Computed values

With DFT-r2SCAN, we obtain for the Ca-In-Sn compound Ca2In3Sn in Pmm2 a (ρλ)_max (worst transport axis) of 16.2 ×10⁻¹⁶ Ω m².
Calculations on the Ni-Pd compound Ni7Pd3 in C2/m with DFT-r2SCAN yield a (ρλ)_max (worst transport axis) of 8.28 ×10⁻¹⁶ Ω m² and a current spin polarisation P of 43 %.
With DFT-r2SCAN, we obtain for Cu2Ag3Au3 in Immm a (ρλ)_max (worst transport axis) of 10.6 ×10⁻¹⁶ Ω m².
With DFT-r2SCAN, we obtain for the Hf-Ir-Cu compound HfIrCu in Cmcm a (ρλ)_max (worst transport axis) of 16.4 ×10⁻¹⁶ Ω m².